Calculated properties

Task: estimate the r2SCAN+rVV10 result for monolayer phosphorene on Nb(110) (remark: the sheet didn't stay whole).
Answer: unrelaxed work of adhesion 5.09 J/m^2, monolayer–substrate separation 1.76 Å, contact work function 4.74 eV and vacuum level with the sheet relative to that without it -0.892 eV

Task: estimate the r2SCAN+rVV10 result for the monolayer WSi2N4/scandium(0001) interface.
Answer: unrelaxed work of adhesion 0.588 J/m^2, monolayer–substrate separation 2.33 Å, contact work function 3.61 eV and vacuum level with the sheet relative to that without it -0.747 eV

Q: What does r2SCAN+rVV10 give for the monolayer gallium selenide/vanadium nitride (100) interface?
A: The unrelaxed work of adhesion is 0.374 J/m^2, the monolayer–substrate separation is 3.28 Å, the contact work function is 3.81 eV and the vacuum level with the sheet relative to that without it is 0.134 eV.

Q: What does r2SCAN+rVV10 give for monolayer phosphorene on Rh(111) (remark: the sheet didn't stay whole)?
A: The unrelaxed work of adhesion is 3.68 J/m^2, the monolayer–substrate separation is 1.92 Å, the contact work function is 5.19 eV and the vacuum level with the sheet relative to that without it is -0.683 eV.

Task: estimate the r2SCAN+rVV10 result for the monolayer antimonene/silver(111) interface.
Answer: unrelaxed work of adhesion 0.893 J/m^2, monolayer–substrate separation 2.61 Å, contact work function 4.44 eV and vacuum level with the sheet relative to that without it -0.369 eV

Task: estimate the r2SCAN+rVV10 result for the monolayer zirconium disulfide/gold(111) interface.
Answer: unrelaxed work of adhesion 0.621 J/m^2, monolayer–substrate separation 2.67 Å, contact work function 5.28 eV and vacuum level with the sheet relative to that without it -0.00590 eV

Task: estimate the r2SCAN+rVV10 result for the monolayer germanium monosulfide/copper(110) interface (remark: the sheet didn't stay whole).
Answer: unrelaxed work of adhesion 2.44 J/m^2, monolayer–substrate separation 1.47 Å, contact work function 4.46 eV and vacuum level with the sheet relative to that without it -0.0763 eV

Task: estimate the r2SCAN+rVV10 result for the monolayer antimonene/nickel monoaluminide (110) interface.
Answer: unrelaxed work of adhesion 1.14 J/m^2, monolayer–substrate separation 2.42 Å, contact work function 4.89 eV and vacuum level with the sheet relative to that without it -0.665 eV

Task: estimate the r2SCAN+rVV10 result for the monolayer lead iodide/titanium(10-10) interface (remark: the sheet didn't stay whole).
Answer: unrelaxed work of adhesion 2.25 J/m^2, monolayer–substrate separation 2.27 Å, contact work function 3.95 eV and vacuum level with the sheet relative to that without it 0.417 eV

Task: estimate the r2SCAN+rVV10 result for the monolayer palladium disulfide/platinum(111) interface (remark: the sheet didn't stay whole).
Answer: unrelaxed work of adhesion 1.67 J/m^2, monolayer–substrate separation 2.17 Å, contact work function 5.84 eV and vacuum level with the sheet relative to that without it -0.801 eV

Q: What does r2SCAN+rVV10 give for the monolayer palladium diselenide/Ti3C2Cl2 interface?
A: The unrelaxed work of adhesion is 0.231 J/m^2, the monolayer–substrate separation is 3.28 Å, the contact work function is 4.56 eV and the vacuum level with the sheet relative to that without it is 0.0914 eV.

Q: What does r2SCAN+rVV10 give for the monolayer tin disulfide/rhodium(111) interface (remark: the sheet didn't stay whole)?
A: The unrelaxed work of adhesion is 2.78 J/m^2, the monolayer–substrate separation is 1.94 Å, the contact work function is 5.21 eV and the vacuum level with the sheet relative to that without it is 0.0973 eV.

Task: estimate the r2SCAN+rVV10 result for monolayer MoSSe (S side down) on Ti3C2Cl2.
Answer: unrelaxed work of adhesion 0.289 J/m^2, monolayer–substrate separation 3.25 Å, contact work function 4.53 eV and vacuum level with the sheet relative to that without it -0.520 eV

Q: What does r2SCAN+rVV10 give for monolayer WS2 on AuIn2(111)?
A: The unrelaxed work of adhesion is 0.409 J/m^2, the monolayer–substrate separation is 2.86 Å, the contact work function is 4.21 eV and the vacuum level with the sheet relative to that without it is 0.193 eV.

Q: What does r2SCAN+rVV10 give for the monolayer antimonene/gold(111) interface?
A: The unrelaxed work of adhesion is 1.01 J/m^2, the monolayer–substrate separation is 2.55 Å, the contact work function is 5.19 eV and the vacuum level with the sheet relative to that without it is -0.894 eV.

Q: What does r2SCAN+rVV10 give for monolayer BiOI on Au(110)?
A: The unrelaxed work of adhesion is 0.515 J/m^2, the monolayer–substrate separation is 2.78 Å, the contact work function is 5.05 eV and the vacuum level with the sheet relative to that without it is -0.659 eV.